{"formula": "monoclinic Fr2K2BrCl3", "sg": "#6", "xc": "rev-vdW-DF2", "remark": "doubtful: it includes the strain energy of another functional's geometry", "mixing enthalpy with respect to R-3m FrKCl2 and R-3m FrKBr2 [meV atom⁻¹]": 3.415}